hydroxylated wurtzite ZnO(0001), with 5.6 bridging OH per nm², surface Zn atom (bonded to 4 O; 1.3 Å below the adsorbate-free surface's top heavy atom) beside the adsorbed product of the step OH* + N2H4 → NHNH2* + H2O, coverage 0.92 per nm² by HSE06 ΔSCF on r²SCAN+rVV10 geometries (remark: the slab has an unscreened polarization field; the slab's own field lowers the top's lines by roughly 0.2 eV against the substrate's; the product may have lower forms) => Zn 2p3/2 BE shift from the substrate signal 0.80 eV